Simulation summary

Q: What does DFT-r2SCAN give for amorphous Si66Mg18La16 oxide (remark: a learned potential made the glass)?
A: The ΔEf is -3.054 eV per atom.